Simulation summary

MoBe12 (I4/mmm, no. 139) / r2SCAN / abs. cross section per particle volume (small sphere in water, 400–700 nm): 15 μm²/μm³ / abs. cross section per particle volume (small sphere in water, 700–1350 nm): 5.1 μm²/μm³
In5SnBi2 (Pbam, no. 55) / r2SCAN+rVV10 / abs. cross section per particle volume (small sphere in water, 400–700 nm): 6.1 μm²/μm³ / abs. cross section per particle volume (small sphere in water, 700–1350 nm): 1.5 μm²/μm³
ordered BaZn2Ge1.5Si0.5 (P-4m2, no. 115) / r2SCAN / abs. cross section per particle volume (small sphere in water, 400–700 nm): 11 μm²/μm³ / abs. cross section per particle volume (small sphere in water, 700–1350 nm): 7.0 μm²/μm³
Sc2PtAu (Pmc21, no. 26) / r2SCAN / abs. cross section per particle volume (small sphere in water, 400–700 nm): 18 μm²/μm³ / abs. cross section per particle volume (small sphere in water, 700–1350 nm): 7.5 μm²/μm³
BaIr12B6 (R-3m, no. 166) / r2SCAN / abs. cross section per particle volume (small sphere in water, 400–700 nm): 12 μm²/μm³ / abs. cross section per particle volume (small sphere in water, 700–1350 nm): 4.2 μm²/μm³
TaPd2Pt (I-4m2) / r2SCAN / abs. cross section per particle volume (small sphere in water, 400–700 nm): 6.6 μm²/μm³ / abs. cross section per particle volume (small sphere in water, 700–1350 nm): 3.0 μm²/μm³
ordered Sr0.5Ca0.5MgIn2 (R-3m, no. 166) / r2SCAN / abs. cross section per particle volume (small sphere in water, 400–700 nm): 16 μm²/μm³ / abs. cross section per particle volume (small sphere in water, 700–1350 nm): 3.9 μm²/μm³
ordered ZrAgGe0.5Si0.5As (P-4m2, no. 115) / r2SCAN / abs. cross section per particle volume (small sphere in water, 400–700 nm): 12 μm²/μm³ / abs. cross section per particle volume (small sphere in water, 700–1350 nm): 4.9 μm²/μm³
CaAu11Ga (C2/m, no. 12) / r2SCAN / abs. cross section per particle volume (small sphere in water, 400–700 nm): 26 μm²/μm³ / abs. cross section per particle volume (small sphere in water, 700–1350 nm): 3.3 μm²/μm³
Ca3Pd4P4 (Pmmm, no. 47) / r2SCAN / abs. cross section per particle volume (small sphere in water, 400–700 nm): 19 μm²/μm³ / abs. cross section per particle volume (small sphere in water, 700–1350 nm): 9.2 μm²/μm³
Y3Zn4Ge4 (Immm, no. 71) / r2SCAN / abs. cross section per particle volume (small sphere in water, 400–700 nm): 12 μm²/μm³ / abs. cross section per particle volume (small sphere in water, 700–1350 nm): 4.4 μm²/μm³
Nb3P (I-4, no. 82) / r2SCAN / abs. cross section per particle volume (small sphere in water, 400–700 nm): 11 μm²/μm³ / abs. cross section per particle volume (small sphere in water, 700–1350 nm): 3.6 μm²/μm³